Calculations on NO* on Al-terminated θ-CuAl2(001) (cell cross-section 1.46 nm^2) with rev-vdW-DF2 (remark: the surface itself rearranges) yield a work function (5.5 per nm²) of 5.29 eV, a mean Bader charge per adsorbate (5.5 per nm²) of -2.49 e, a work function (6.8 per nm²) of 5.14 eV and a mean Bader charge per adsorbate (6.8 per nm²) of -2.48 e.

With DFT-r2SCAN, we obtain for a vanadium dopant on a Si site in α-quartz SiO2 (total magnetization (μB): 1 for q = 0, 2 for q = -1) (remark: this method missed its lab check) a transition level above valence band (0/-1) of 4.36 eV and a transition level below conduction band (0/-1) of 2.25 eV.

With HSE06 on r2SCAN geometries, we obtain for a Zn atom (bonded to 4 O at 1.97 to 2.06 Å) in amorphous InGaZnO4 (cooled at 3 K/ps) (defect-free, quenched sample 4) (remark: such values missed their lab check; a learned potential made the glass) a quadrupole coupling C_Q of ⁶⁷Zn of 25.1 MHz.

Calculations on the third transition state in the aqueous cleavage of the Si-O bond of Si(OH)2F-OH by HF (3 further explicit waters, etchant at 1 mol/L, associative path; at this point: Si-O breaks) with B3LYP-D4/C-PCM yield a Si-O distance (bond to the leaving group) of 2.341 Å and a magnitude of the imaginary frequency of 31 cm-1.

With r2SCAN+rVV10, we obtain for the reaction Si-H* + Hf(MeCp)2Me(OMe) → Si-Hf(MeCp)2(OMe)* + CH4 (Hf(MeCp)2Me(OMe) = methoxo(methyl)bis(methylcyclopentadienyl)hafnium) on H/Si(100)-(2×1) at one H per dimer atom (simulation cell cross-section 1.18 nm²) a length of the new Hf-Si bond in the product of 2.87 Å.

With DFT-r2SCAN, we obtain for the (-201) twin boundary in β-Ga2O3 a shortest Ga-Ga distance of 3.04 Å, a shortest Ga-O distance of 1.83 Å and a shortest O-O distance of 2.61 Å.

With HSE06 on r2SCAN geometries, we obtain for a Ga atom (bonded to 4 O at 1.83 to 1.86 Å) in amorphous 4:1:1 indium-gallium-zinc oxide (quenched structure 1, no defects) (remark: such values missed their lab check; a learned potential made the glass; the sign means little, as η is near 1) a quadrupole coupling C_Q of ⁷¹Ga of -8.5 MHz.

With RPBE//rev-vdW-DF2, we obtain for the reaction Co(acac)3* → Co(acac)2* + acac* on Co/Si-terminated CoSi(100) (acac: acetylacetonate) (remark: this method puts whole depositions too far uphill) a reaction energy (each species adsorbed separately) of -1.17 eV.

With r2SCAN-D4//ωB97X-D3(BJ), we obtain for dissociative ionization of gas-phase ZrH2Cl2 by electron impact to give ZrH2Cl⁺ + Cl + 2e⁻ (remark: not checked against measurements) a thermochemical threshold energy at 0 K of 12.73 eV.

Calculations on the second intermediate in the aqueous cleavage of the Si-O bond of SiF3-OSO2OH (a cluster model of SiO2 in sulfuric acid) by acid hydrolysis with H3O⁺ (3 further explicit waters, etchant at 1 mol/L, associative path; at this point: adduct) with ωB97M-V/SMD//B3LYP-D4 yield a Si-O Wiberg bond order (bond to the leaving group) of 0.48, an intrinsic atomic orbital charge on the central Si of 1.98 e and an intrinsic atomic orbital charge on the leaving O of -0.91 e.

Calculations on ZrCl4 on the wurtzite ZnO(10-10) facet, hydroxylated with 3.0 terminal and 3.0 bridging OH per nm² and carrying 3.0 H2O per nm² (non-dissociative adsorption, θ = 0.75 nm⁻²) with r2SCAN+rVV10 (remark: a bond of the surface opens) yield a net Bader charge on the adsorbate of -0.14 e and a vacuum level shift on adsorption of 1.55 eV.

With r2SCAN+rVV10//rev-vdW-DF2, we obtain for a (111)-oriented surface of TiSi2 (titanium silicide) in Fddd (outer planes as cut: Ti/Ti/Si/Si at depths of 0.0/0.9/1.3/2.2 Å, axes: 4.8 × 8.3 × 8.5 Å) (remark: not checked against measurements) a work function of 3.26 eV. In the lab, TiSi2 (Fddd) shows a work function of 3.95 eV.

Calculations on a short-circuited W(110)/Hf0.5Zr0.5O2(001)/W(110) capacitor with a polar Pca2_1 film (8 cation layers thick, ordered alloy, bcc W strained to match the film, abrupt interfaces, single domain, polarization relative to cubic fluorite, 1/2 extra F per outermost cation at the top interface, P pointing toward that interface) with PBEsol on r2SCAN+rVV10 geometries (remark: not checked against measurements) yield a shift of the top interface's electron barrier from the stoichiometric interface's of 0.06 eV.

With r2SCAN+rVV10 on rescaled rev-vdW-DF2 geometries, we obtain for the Rh(100) slab with a single As-for-Rh substitution at 3.7 Å depth (remark: the same calculation in rev-vdW-DF2 missed its lab check on pure metals) a substitution energy (As taken from gaseous AsH3 minus 3/2 H2, Rh returned to solid Rh) of -0.69 eV.

With LAK on r2SCAN geometries, we obtain for a metal with a share of the trapped electrons at an O vacancy (charge 0) in amorphous 4:2:3 indium-gallium-zinc oxide (remark: such values missed their lab check, which had only other elements; a learned potential made the glass; some sites may ionize in a larger cell; some sites include a lasting rearrangement of the glass) a size of the quadrupole coupling C_Q of ¹¹⁵In (mean over the 7 sites where it's bonded to 5 O) of 173 MHz.

Calculations on the reaction [C4H9S]* + TaCl5 → Cl* + [C4H9S]TaCl4 at a full inhibitor layer of butanethiol (bound by BuSH → C4H9S* + ½ H2; 5.9 per nm²) on pristine Mo(110) (simulation cell cross-section 1.54 nm²) with rev-vdW-DF2//r2SCAN+rVV10 (remark: not checked against measurements) yield a reaction energy (from the separated reactants to the adsorbed products) of 1.15 eV.

With HSE06 on r2SCAN geometries, we obtain for an O atom (bonded to 3 In and 1 Ga at 1.94 to 2.27 Å) in amorphous oxide of In and Ga in the atomic ratio 1:2 (quenched structure 2, no defects) (remark: such values missed their lab check; a learned potential made the glass) a quadrupole coupling C_Q of ¹⁷O of -2.25 MHz.

With ωB97M-V//ωB97X-D3(BJ), we obtain for ion-pair production in the gas phase (e + ReO2(NH2) → ReO(NH2)⁺ + O⁻ + e) (remark: not checked against measurements) a thermochemical threshold energy at 0 K of 13.66 eV.

With RPBE on rescaled rev-vdW-DF2 geometries, we obtain for Ni/Si-terminated NiSi(111) with one Ni atom 1.7 Å below the surface replaced by Ti (lattice parameters b < a < c) (remark: the same calculation in rev-vdW-DF2 missed its lab check on pure metals) a substitution energy (Ti taken from solid Ti, Ni returned to ferromagnetic solid Ni) of 0.82 eV and a segregation energy (from the like site 4.0 Å deep, negative if this site is favored) of -0.26 eV.

Calculations on tetragonal (P42/nmc) Hf0.25Zr0.75O2 with Sr on 3.12% of the cation sites and compensating vacancies on 1.56% of the O sites (stress-free, one quasi-random Zr24Hf7SrO63 cell) with DFT (LDA) (remark: not checked against measurements) yield a calculated band gap (counting any defect levels) of 3.93 eV.

With TASK, we obtain for an undercoordinated C site (three Si neighbors, one dangling bond) to which F has been added near the boundary between Al2O3 and 4H-SiC(0001) (1.0 Å deep in 4H-SiC, interface 2, C-face (000-1) 4H-SiC/Al2O3) (remark: one site in one model; shallow levels aren't counted; a lower structure may be missing; the passivant doesn't stay bonded at the defect; the defect moves or rebonds away from this site) a stable charge with the Fermi level at the VBM of 4H-SiC of 0.00 e and a stable charge with the Fermi level at the CBM of 4H-SiC of -2 e.

Calculations on gaseous AlMe2(CH2tBu)⁻ (doublet, anion of: dimethyl(neopentyl)aluminium) with ωB97X-D3(BJ) (remark: the ion is at best metastable) yield a zero-point energy of 5.957 eV.

Calculations on C hopping between interstitial positions in ferroelectric orthorhombic HfO2 (path: the lowest for long-range travel along one line, charge +4) with DFT-r2SCAN (remark: a rival form or path lies close; not checked against measurements) yield a migration barrier at a hydrostatic volume change of -1.5% of 0.817 eV, a migration barrier at a hydrostatic volume change of +1.5% of 0.932 eV, a migration barrier at -2% biaxial strain in the (001) plane of 0.781 eV, a migration barrier at +2% biaxial strain in the (001) plane of 0.977 eV, a migration barrier at -1% strain under uniaxial stress along [100] of 0.834 eV and a migration barrier at +1% strain under uniaxial stress along [100] of 0.912 eV.

With rev-vdW-DF2//r2SCAN+rVV10, we obtain for the reaction Hf(NMe2)4 → Hf(NMe2)3* + NMe2* (Hf(NMe2)4 = tetrakis(dimethylamido)hafnium) at a full inhibitor layer of thiophene (bound by thiophene → C4H3S* + ½ H2; 4.7 per nm²), less one molecule per cell, on pristine Cu(111) (simulation cell cross-section 1.48 nm²) (remark: not checked against measurements; a surface atom is drawn up, over an unknown barrier; an unconfirmed saddle; the inhibitors move aside, over an unknown barrier) a transition-state energy (relative to the separated reactants) of 1.36 eV and an activation barrier (from the adsorbed state) of 2.05 eV.